Task: estimate the optB86b-vdW on r2SCAN geometries result for Pd migration by the vacancy mechanism in Ni2Al3 (P-3m1) (on Al's site, paired with a vacancy of Al, rich limits set by the pure elements or spontaneous vacancies, ignoring other compounds) (remark: the same calculation in r2SCAN missed its lab check; diffusion in real samples may be far faster).
Answer: diffusion activation energy at the equilibrium vacancy concentration under Ni-rich conditions 2.79 eV and diffusion activation energy at the equilibrium vacancy concentration under Al-rich conditions 3.82 eV

Task: estimate the PBEsol on r2SCAN geometries result for manganese diffusing by the vacancy mechanism in hexagonal NbN (P$\bar{6}$m2, hexagonal) (on N's site, paired with a vacancy of N, rich limits set by the pure elements or spontaneous vacancies, ignoring other compounds) (remark: the same calculation in r2SCAN missed its lab check; an upper bound; a lower path may be missing; diffusion in real samples may be far faster).
Answer: diffusion activation energy at the equilibrium vacancy concentration under Nb-rich conditions 4.51 eV and diffusion activation energy at the equilibrium vacancy concentration under N-rich conditions 7.17 eV

Q: What does PBEsol on r2SCAN geometries give for rhodium diffusing by the vacancy mechanism in cubic Cu (Fm$\bar{3}$m, cubic) (on Cu's site, paired with a vacancy of Cu) (remark: the same calculation in r2SCAN missed its lab check on differences between solutes)?
A: The Q with thermal equilibrium vacancies is 2.55 eV and the E$_a$ for diffusion at constant c$_v$ is 1.30 eV.

Task: estimate the DFT-r2SCAN result for palladium diffusing by the vacancy mechanism in hexagonal Ta$_2$AlC (P6$_3$/mmc, hexagonal) (on Al's site, paired with a vacancy of Al) (remark: this method missed its lab check; diffusion in real samples may be far faster).
Answer: Q with thermal equilibrium vacancies (relative to bulk Al) 3.83 eV

Task: estimate the RPBE on r2SCAN geometries result for zirconium diffusing by the vacancy mechanism in trigonal Ta$_2$N (P$\bar{3}$1m, trigonal) (on Ta's site, paired with a vacancy of Ta, rich limits set by the pure elements or spontaneous vacancies, ignoring other compounds) (remark: the same calculation in r2SCAN missed its lab check; diffusion in real samples may be far faster).
Answer: diffusion activation energy at the equilibrium vacancy concentration under Ta-rich conditions 5.67 eV and diffusion activation energy at the equilibrium vacancy concentration under N-rich conditions 4.49 eV

Task: estimate the PBEsol on r2SCAN geometries result for hafnium diffusing by the vacancy mechanism in cubic NiSi$_2$ (Fm$\bar{3}$m, cubic) (on Ni's site, paired with a vacancy of Ni, rich limits set by the pure elements or spontaneous vacancies, ignoring other compounds) (remark: the same calculation in r2SCAN missed its lab check; diffusion in real samples may be far faster).
Answer: diffusion activation energy at the equilibrium vacancy concentration under Ni-rich conditions 3.83 eV and diffusion activation energy at the equilibrium vacancy concentration under Si-rich conditions 2.47 eV

Task: estimate the DFT-r2SCAN result for platinum diffusing by the vacancy mechanism in tetragonal Ru$_2$Al$_3$ (I4/mmm, tetragonal) (on Ru's site, paired with a vacancy of Ru, rich limits set by the pure elements or spontaneous vacancies, ignoring other compounds) (remark: this method missed its lab check; an upper bound; diffusion in real samples may be far faster).
Answer: diffusion activation energy at the equilibrium vacancy concentration under Ru-rich conditions 5.85 eV and diffusion activation energy at the equilibrium vacancy concentration under Al-rich conditions 3.94 eV

Q: What does RPBE on r2SCAN geometries give for antimony diffusing by the vacancy mechanism in cubic Al (Fm$\bar{3}$m, cubic) (on Al's site, paired with a vacancy of Al) (remark: the same calculation in r2SCAN missed its lab check on differences between solutes)?
A: The Q with thermal equilibrium vacancies is 0.85 eV and the E$_a$ for diffusion at constant c$_v$ is 0.31 eV.

Q: What does PBEsol on r2SCAN geometries give for iron diffusing by the vacancy mechanism in hexagonal Pd$_2$Si (P$\bar{6}$2m, hexagonal) (on Pd's site, paired with a vacancy of Pd, rich limits set by the pure elements or spontaneous vacancies, ignoring other compounds) (remark: the same calculation in r2SCAN missed its lab check; a lower path may be missing; diffusion in real samples may be far faster)?
A: The diffusion activation energy at the equilibrium vacancy concentration under Pd-rich conditions is 2.73 eV and the diffusion activation energy at the equilibrium vacancy concentration under Si-rich conditions is 1.58 eV.

Q: What does optB86b-vdW on r2SCAN geometries give for silver diffusing by the vacancy mechanism in orthorhombic TiSi (Pnma, orthorhombic) (on Ti's site, paired with a vacancy of Ti, axes b < c < a, rich limits set by the pure elements or spontaneous vacancies, ignoring other compounds) (remark: the same calculation in r2SCAN missed its lab check; diffusion in real samples may be far faster)?
A: The diffusion activation energy at the equilibrium vacancy concentration under Ti-rich conditions is 6.05 eV and the diffusion activation energy at the equilibrium vacancy concentration under Si-rich conditions is 4.51 eV.

Task: estimate the DFT-r2SCAN result for scandium diffusing by the vacancy mechanism in cubic Ni$_3$Si (Pm$\bar{3}$m, cubic) (starting from Sc on Ni's site and a vacancy of Ni, whose lowest pair has Sc moved to Si's site, rich limits set by the pure elements or spontaneous vacancies, ignoring other compounds) (remark: this method missed its lab check; an upper bound; diffusion in real samples may be far faster).
Answer: diffusion activation energy at the equilibrium vacancy concentration under Ni-rich conditions 2.40 eV and diffusion activation energy at the equilibrium vacancy concentration under Si-rich conditions 1.82 eV

Task: estimate the optB86b-vdW on r2SCAN geometries result for beryllium diffusing by the vacancy mechanism in hexagonal Ti (P6$_3$/mmc, hexagonal) (on Ti's site, paired with a vacancy of Ti) (remark: the same calculation in r2SCAN missed its lab check on differences between solutes).
Answer: Q with thermal equilibrium vacancies 3.11 eV and E$_a$ for diffusion at constant c$_v$ 0.93 eV

Task: estimate the PBEsol on r2SCAN geometries result for palladium diffusing by the vacancy mechanism in orthorhombic ZrSi$_2$ (Cmcm, orthorhombic) (on Si's site, paired with a vacancy of Si, axes c < a < b, rich limits set by the pure elements or spontaneous vacancies, ignoring other compounds) (remark: the same calculation in r2SCAN missed its lab check; diffusion in real samples may be far faster).
Answer: diffusion activation energy at the equilibrium vacancy concentration under Zr-rich conditions 1.75 eV and diffusion activation energy at the equilibrium vacancy concentration under Si-rich conditions 2.89 eV

Q: What does optB86b-vdW on r2SCAN geometries give for Be migration by the vacancy mechanism in HfN (Fm-3m) (on N's site, paired with a vacancy of N, rich limits set by the pure elements or spontaneous vacancies, ignoring other compounds) (remark: the same calculation in r2SCAN missed its lab check; diffusion in real samples may be far faster)?
A: The diffusion activation energy at the equilibrium vacancy concentration under Hf-rich conditions is 3.73 eV and the diffusion activation energy at the equilibrium vacancy concentration under N-rich conditions is 5.39 eV.

Q: What does optB86b-vdW on r2SCAN geometries give for Re migration by the vacancy mechanism in NbC (Fm-3m) (on Nb's site, paired with a vacancy of Nb, rich limits set by the pure elements or spontaneous vacancies, ignoring other compounds) (remark: the same calculation in r2SCAN missed its lab check; diffusion in real samples may be far faster)?
A: The diffusion activation energy at the equilibrium vacancy concentration under Nb-rich conditions is 7.80 eV and the diffusion activation energy at the equilibrium vacancy concentration under C-rich conditions is 7.68 eV.

Q: What does RPBE on r2SCAN geometries give for iridium diffusing by the vacancy mechanism in hexagonal MoC (P$\bar{6}$m2, hexagonal) (on C's site, paired with a vacancy of C, rich limits set by the pure elements or spontaneous vacancies, ignoring other compounds) (remark: the same calculation in r2SCAN missed its lab check; may not be converged with the cell's size; an upper bound; diffusion in real samples may be far faster)?
A: The diffusion activation energy at the equilibrium vacancy concentration under Mo-rich conditions is 3.31 eV and the diffusion activation energy at the equilibrium vacancy concentration under C-rich conditions is 3.68 eV.

Q: What does optB86b-vdW on r2SCAN geometries give for rhodium diffusing by the vacancy mechanism in cubic ZrN (Fm$\bar{3}$m, cubic) (on Zr's site, paired with a vacancy of Zr, rich limits set by the pure elements or spontaneous vacancies, ignoring other compounds) (remark: the same calculation in r2SCAN missed its lab check; diffusion in real samples may be far faster)?
A: The diffusion activation energy at the equilibrium vacancy concentration under Zr-rich conditions is 5.40 eV and the diffusion activation energy at the equilibrium vacancy concentration under N-rich conditions is 2.59 eV.

Task: estimate the optB86b-vdW on r2SCAN geometries result for gold diffusing by the vacancy mechanism in orthorhombic TiSi$_2$ (Cmcm, orthorhombic) (on Si's site, paired with a vacancy of Si, axes a < c < b, rich limits set by the pure elements or spontaneous vacancies, ignoring other compounds) (remark: the same calculation in r2SCAN missed its lab check; diffusion in real samples may be far faster).
Answer: diffusion activation energy at the equilibrium vacancy concentration under Ti-rich conditions 1.10 eV and diffusion activation energy at the equilibrium vacancy concentration under Si-rich conditions 1.95 eV

Task: estimate the PBEsol on r2SCAN geometries result for cadmium diffusing by the vacancy mechanism in hexagonal VN (P$\bar{6}$m2, hexagonal) (on V's site, paired with a vacancy of V, rich limits set by the pure elements or spontaneous vacancies, ignoring other compounds) (remark: the same calculation in r2SCAN missed its lab check; a structure wasn't relaxed in its final electronic state; diffusion in real samples may be far faster).
Answer: diffusion activation energy at the equilibrium vacancy concentration under V-rich conditions 6.97 eV and diffusion activation energy at the equilibrium vacancy concentration under N-rich conditions 4.22 eV

Task: estimate the optB86b-vdW on r2SCAN geometries result for Ir migration by the vacancy mechanism in W (Pm-3n) (on W's site, paired with a vacancy of W) (remark: the same calculation in r2SCAN missed its lab check on differences between solutes).
Answer: Q with thermal equilibrium vacancies 6.62 eV and E$_a$ for diffusion at constant c$_v$ 3.01 eV

Task: estimate the RPBE on r2SCAN geometries result for potassium diffusing by the vacancy mechanism in hexagonal V$_2$AlC (P6$_3$/mmc, hexagonal) (on Al's site, paired with a vacancy of Al) (remark: the same calculation in r2SCAN missed its lab check; diffusion in real samples may be far faster).
Answer: Q with thermal equilibrium vacancies (relative to bulk Al) 2.92 eV

Q: What does RPBE on r2SCAN geometries give for cadmium diffusing by the vacancy mechanism in hexagonal NbSi$_2$ (P6$_2$22, hexagonal) (on Si's site, paired with a vacancy of Si, rich limits set by the pure elements or spontaneous vacancies, ignoring other compounds) (remark: the same calculation in r2SCAN missed its lab check; diffusion in real samples may be far faster)?
A: The diffusion activation energy at the equilibrium vacancy concentration under Nb-rich conditions is 2.17 eV and the diffusion activation energy at the equilibrium vacancy concentration under Si-rich conditions is 2.96 eV.

Q: What does DFT-r2SCAN give for Nb migration by the vacancy mechanism in TaSi2 (P6222) (on Ta's site, paired with a vacancy of Ta, rich limits set by the pure elements or spontaneous vacancies, ignoring other compounds) (remark: this method missed its lab check; an upper bound; diffusion in real samples may be far faster)?
A: The diffusion activation energy at the equilibrium vacancy concentration under Ta-rich conditions is 9.08 eV and the diffusion activation energy at the equilibrium vacancy concentration under Si-rich conditions is 7.70 eV.

Q: What does optB86b-vdW on r2SCAN geometries give for iridium diffusing by the vacancy mechanism in orthorhombic NiSi (Pnma, orthorhombic) (starting from Ir on Si's site and a vacancy of Si, whose lowest pair has Ir moved to Ni's site, axes b < a < c, rich limits set by the pure elements or spontaneous vacancies, ignoring other compounds) (remark: the same calculation in r2SCAN missed its lab check; diffusion in real samples may be far faster)?
A: The diffusion activation energy at the equilibrium vacancy concentration under Ni-rich conditions is 1.32 eV and the diffusion activation energy at the equilibrium vacancy concentration under Si-rich conditions is 2.30 eV.